| crystal | space group | system | method | remark | CBM depth below vacuum [eV] | measured |
|---|---|---|---|---|---|---|
| Sr$_2$SbBr | - | (001)-cut slab, t$_{film}$ ≈ 10 Å, surface ∥ parent {100}_cubic | HISS | - | 2.46 | - |
| ZnCd$_3$S$_2$Te$_2$ (11$\bar{2}$0) surface | P3m1, no. 156 | 10.7 Å thick | GGA-PBEsol | - | 4.09 | - |
| La3NPBi | P21/m | (010) surface, 4.3 Å film | HSE06 hybrid DFT | - | 2.44 | - |
| TeSe2 | - | Bi substituting for Te in a sheet, 1 in 12 | HSE06 hybrid DFT | doubtful: the cells may differ in a second way, such as a distortion that only some of them made, so their differences needn't come from the stated change | 4.17 | - |
| Mo$_2$WSe$_4$Te$_2$ | Cm, no. 8 | 2D slab, 2-layer stack | r2SCAN+D3(BJ) | doubtful | 4.59 | - |
| Hf$_3$N$_4$ (10$\bar{1}$1) surface | R$\bar{3}$m, no. 166 | 14.6 Å thick | r2SCAN meta-GGA | - | 4.12 | - |
| Bi$_2$MgO$_4$ (010) surface | C2/m, no. 12 | 6.7 Å thick | HSE06 hybrid DFT | - | 2.64 | - |
| HfCu$_2$Rb$_2$Te$_4$ (010) surface | C2/m, no. 12 | 8.3 Å thick | HSE06 hybrid DFT | - | 2.52 | - |
| YLiI$_4$ | P2/m, no. 10 | 2D slab, 2-layer stack | r2SCAN meta-GGA | - | 3.99 | - |
| NiPtHf$_2$Si$_2$ (11$\bar{2}$0) surface | R3m, no. 160 | 8.3 Å thick | HSE06 hybrid DFT | - | 3.73 | - |
| IrAsTe | - | (010) film, about 12 Å thick, with S for the outermost Te | HISS | - | 4.41 | - |
| PuOBr (100) surface | P4/nmm, no. 129 | 4.0 Å thick | GGA-PBEsol | - | 4.20 | - |
| TiLiRb$_2$Cl$_6$ (10$\bar{1}$0) surface | P$\bar{3}$m1, no. 164 | 18.1 Å thick | r2SCAN meta-GGA | - | 3.38 | - |
| CaZn2Bi2 | P-3m1 | (10-11) surface, 7.0 Å film | vdW-DF3-opt1 | - | 4.21 | - |
| Tl$_2$YNaCl$_6$ (11$\bar{2}$0) surface | R$\bar{3}$, no. 148 | 11.3 Å thick | LAK | - | 3.08 | - |
| As$_2$Se$_3$ | - | 2D slab | HSE06 hybrid DFT | - | 4.31 | - |
| Pb$_6$S$_2$SeTe$_3$ (010) surface | C2/m, no. 12 | 13.2 Å thick | HISS | - | 3.53 | - |
| wurtzite-derived Mg$_2$SbN$_3$ (100) surface | - | 10.3 Å thick | HSE12 | - | 2.70 | - |
| full-Heusler AuBa$_2$Sb (110) surface | - | 14.3 Å thick | r2SCAN+D3(BJ) | - | 2.45 | - |
| tetragonal SnO | - | 2D slab, 1 ML | r2SCAN+D3(BJ) | - | 2.37 | SnO (P4/nmm): electron affinity 3.8 eV (printed film about 4 nm thick, UPS) |
| In$_5$NAs$_3$Sb (11$\bar{2}$0) surface | R3m, no. 160 | 4.2 Å thick | GGA-PBEsol | - | 3.79 | - |
| ordered Ga$_{0.5}$Al$_{0.5}$Sb (100) surface | Pmn2$_1$, no. 31 | 4.3 Å thick | HSE06 hybrid DFT | - | 3.61 | - |
| InCuSrS$_3$ (010) surface | P2$_1$/m, no. 11 | 7.8 Å thick | r2SCAN meta-GGA | - | 3.13 | - |
| InCu3O2 | Cmce | (110) surface, 11.4 Å film | HSE06 hybrid DFT | - | 3.76 | - |
| Na$_5$HCl$_4$ (100) surface | I4/mmm, no. 139 | 7.8 Å thick | WC | - | 1.43 | - |
| AgCsCl$_2$ (001) surface | Cmcm, no. 63 | 5.5 Å thick | DFT-LDA | - | 3.03 | - |
| AuScBaTe$_3$ (010) surface | P2$_1$/m, no. 11 | 13.0 Å thick | DFT-LDA | - | 3.93 | - |
| GaCaI$_3$ (110) surface | C2/m, no. 12 | 19.4 Å thick | DFT-LDA | - | 3.15 | - |
| MgBa$_2$F$_6$ (100) surface | I4/mmm, no. 139 | 4.0 Å thick | HSE06 hybrid DFT | - | 1.21 | - |
| CrGaSe3 | Cmc21 | sheet, 1 layer | DFT-LDA | - | 5.05 | - |
| Al3B2As5 | R3m | (11-20) surface, 5.6 Å film | HSE06 hybrid DFT | - | 4.12 | - |
| SnPbMgSe$_3$ (11$\bar{2}$0) surface | P3m1, no. 156 | 4.1 Å thick | GGA-PBEsol | - | 3.25 | - |